With RPBE//rev-vdW-DF2, we obtain for CH₃CH₂OH* dissociation to CH₃CHOH* + H* on CO/Ru(0001) with 9.8 CO species/nm² (surface cell area 1.02 nm²) (remark: not checked against measurements; includes a transfer of charge that depends on the cell, and is probably overstated) a reaction energy relative to isolated adsorbed species, without coadsorbate interactions of -0.03 eV.
With RPBE//rev-vdW-DF2, we obtain for the reaction W(CH₃)Br₄* + H* → WBr₄* + CH₄* on the W(110) surface (remark: this method puts whole depositions too far uphill) a reaction energy relative to isolated adsorbed species, without coadsorbate interactions of -0.28 eV.
With r2SCAN+rVV10//rev-vdW-DF2, we obtain for CH₃CHCH* → CH₃CCH* + H* on Rh(100) (remark: not checked against measurements) a reaction energy relative to isolated adsorbed species, without coadsorbate interactions of -0.79 eV.
With RPBE//r2SCAN+rVV10, we obtain for the etch step (*Si)(*SiH)SiI2 + HI(g) → (*Si)SiI3 + *SiH2 (HI breaking the Si-Si chain bond; once the site has reacted with 1 HI) on (110)-oriented silicon in which every top surface atom carries one H atom (1.25 nm² surface cell) (remark: not checked against measurements; other bonds change too) a product energy minus the sum of the isolated reactant energies of -2.03 eV.